CsTlCu2Cl4 (I222)
functional: DFT (PBEsol)
energy of formation: -0.96 eV/atom

Nb2Co2GaBi (I-42d)
functional: vdW-DF2
energy of formation: -0.11 eV/atom

LiNiC2O6 (R-3)
functional: rMS-RPBEl
remark: doubtful: it includes the strain energy of another functional's geometry
energy of formation: -1.21 eV/atom

ordered In0.4Al0.6As0.2Sb0.8 (R3m)
functional: PBEsol+D3(BJ)
energy of formation: -0.04 eV/atom

Ti-Ta-Ni-Pt compound TiTa5NiPt (Pmm2)
functional: r2SCAN meta-GGA
energy of formation: -0.32 eV/atom

chromium cobalt boride Cr2CoB2 (Immm)
functional: PET-OMat-S (machine-learned potential)
energy of formation: -0.41 eV/atom

BaAl2TiO6 (R-3), R-3 order with 33% unlike pairs
functional: DFT (PBEsol)
energy of formation: -3.03 eV/atom

Sc4SnAsTe2 (P2/m)
functional: DFT (PBEsol)
energy of formation: -1.13 eV/atom

TlF (Pbcm)
functional: rev-vdW-DF2
energy of formation: -1.79 eV/atom
expt.: formation enthalpy -325 kJ/mol (298 K)

tantalum platinum silicide TaPtSi (Cmcm)
functional: DFT (PBEsol)
energy of formation: -0.60 eV/atom

Mo3ReS6Te2 (Imm2)
functional: DFT-LDA
remark: doubtful: it includes the strain energy of another functional's geometry
energy of formation: -0.75 eV/atom

sodium scandium ruthenium oxide Na2ScRuO6 (Fm-3m)
functional: r2SCAN meta-GGA
energy of formation: -1.90 eV/atom

TaPt5 (P4/mmm)
functional: SevenNet-l3i5 (machine-learned potential)
energy of formation: -0.30 eV/atom

niobium carbide NbC (P-6m2)
functional: OFR2
energy of formation: -0.29 eV/atom
expt.: NbC (B1, Fm-3m): formation enthalpy -33.7 kcal/mol (298 K)

silver thallium niobium oxide Ag2TlNbO4 (I-42m)
functional: SCAN
remark: doubtful: it relaxed to a cell whose proportions differ from the given one's by over 8%
energy of formation: -1.40 eV/atom

barium iridium sulfide Ba2IrS6 (Fm-3m)
functional: DFT-LDA
remark: doubtful: it includes the strain energy of another functional's geometry
energy of formation: -1.11 eV/atom

perovskite CsCdF3
functional: PBEsol+D3(BJ)
energy of formation: -2.48 eV/atom

Rb2FeO4 (Cmcm), spins ferromagnetic
functional: DFT (PBEsol)
energy of formation: -1.45 eV/atom

Fe-Mn-Pt-Ni compound Fe2Mn3Pt2Ni (Amm2)
functional: r2SCAN meta-GGA
remark: doubtful: it includes the strain energy of another functional's geometry
energy of formation: -0.10 eV/atom

hafnium indium telluride HfInTe2 (R-3m)
functional: DFT-LDA
remark: doubtful: it includes the strain energy of another functional's geometry
energy of formation: -0.44 eV/atom

ordered Sr2Cu3Al0.5Ga0.5 (Fmm2)
functional: r2SCAN meta-GGA
energy of formation: -0.11 eV/atom

magnesium cobalt boride MgCo2B2 (I4/mmm)
functional: r2SCAN meta-GGA
energy of formation: -0.24 eV/atom

Cd2ZnSe2Te (P3m1)
functional: MACE-MPA-0 (machine-learned potential)
energy of formation: -0.60 eV/atom

CeCoAl4 (Cmcm)
functional: r2SCAN meta-GGA
remark: doubtful: it includes the strain energy of another functional's geometry
energy of formation: -0.48 eV/atom

C40 CrSi2
functional: LAK
remark: doubtful: it includes the strain energy of another functional's geometry
energy of formation: -0.06 eV/atom
expt.: formation enthalpy -23 kcal/mol (298 K)

Ru-Co-Ni compound Ru2Co3Ni2 (R3m)
functional: SevenNet-0 (machine-learned potential)
remark: not the ground state
energy of formation: 0.14 eV/atom

PbBiPO6 (P312)
functional: DFT (PBEsol)
energy of formation: -1.41 eV/atom

palladium nickel boride PdNi5B2 (Immm)
functional: DFT-LDA
remark: doubtful: it includes the strain energy of another functional's geometry
energy of formation: -0.19 eV/atom

3R-CuInO2
functional: DFT (PBEsol)
energy of formation: -1.19 eV/atom

SrCuGe (P63/mmc)
functional: rev-vdW-DF2
remark: doubtful: it includes the strain energy of another functional's geometry
energy of formation: -0.45 eV/atom

C15H10Se2 (P-1)
functional: DFT-LDA
remark: doubtful: it includes the strain energy of another functional's geometry
energy of formation: 0.10 eV/atom

Hg-Cu compound HgCu7 (Fm-3m)
functional: DFT-LDA
energy of formation: 0.08 eV/atom